r2SCAN predicts that Sr₂MgZn (R3m) has a resistivity ρ at 300 K of 34.6 μΩ·cm. r2SCAN predicts that Sr₂CuIn₃ (Cm) (in the Sr₂AuIn₃ lattice) has a resistivity ρ at 300 K of 59.4 μΩ·cm. PBEsol gives RuMo₂Al (Ama2) a resistivity ρ at 300 K of 32.1 μΩ·cm. r2SCAN gives TaNb₃W₂C₃ (P3m1) a resistivity ρ at 300 K of 22.0 μΩ·cm. PBEsol gives TaCoSi (Cmcm) a resistivity ρ at 300 K of 26.0 μΩ·cm. PBEsol gives PtRuCuAl (P4₂/mmc) (in the PtAgCuAl lattice) a resistivity ρ at 300 K of 50.9 μΩ·cm. r2SCAN gives Pd₃Rh (Pm-3m) a resistivity ρ at 300 K of 8.7 μΩ·cm. PBEsol predicts that Ba₂ZnSi (R3m) has a resistivity ρ at 300 K of 72.4 μΩ·cm. PBEsol gives Ta2AlC MAX phase (P63/mmc) a resistivity ρ at 300 K of 13.3 μΩ·cm. In experiments on Ta2AlC (P63/mmc), the resistivity is 25.6 μΩ cm (ceramic). PBEsol gives TaTi2C2N (P3m1) a resistivity ρ at 300 K of 21.9 μΩ·cm. r2SCAN gives W₂Nb₄C₅Si (P3m1) a resistivity ρ at 300 K of 79.5 μΩ·cm. PBEsol gives Sr₂PdIn₃ (Cm) a resistivity ρ at 300 K of 30.6 μΩ·cm. r2SCAN predicts that Zr2In2N (R-3m) has a resistivity ρ at 300 K of 32.4 μΩ·cm. PBEsol gives PtAl₇ (Fmmm) a resistivity ρ at 300 K of 13.3 μΩ·cm. r2SCAN predicts that ZrNbN₂ (P-6) (in the ZrWN₂ lattice) has a resistivity ρ at 300 K of 86.2 μΩ·cm. PBEsol gives LaYPtGe (Amm2) a resistivity ρ at 300 K of 47.6 μΩ·cm. r2SCAN predicts that SrAl (P6₃/mmc) (remark: doubtful) has a resistivity ρ at 300 K of 32.6 μΩ·cm. r2SCAN gives TiZn₃Ga₃ (R-3m) a resistivity ρ at 300 K of 16.4 μΩ·cm. PBEsol gives Zr4NiSi (I422) a resistivity ρ at 300 K of 106.5 μΩ·cm. r2SCAN predicts that NbRhCu4 (F-43m) has a resistivity ρ at 300 K of 26.3 μΩ·cm. PBEsol gives Pt3Mg (Cmmm) a resistivity ρ at 300 K of 6.1 μΩ·cm. r2SCAN predicts that Nb₃Ta₂Mo₄ (P-3m1) has a resistivity ρ at 300 K of 9.0 μΩ·cm. r2SCAN gives Ta₂GaC (R3m) a resistivity ρ at 300 K of 16.1 μΩ·cm. PBEsol gives Hf₂V₃NbN₆ (P-6m2) (in the Hf₂Ta₃NbN₆ lattice) a resistivity ρ at 300 K of 53.0 μΩ·cm.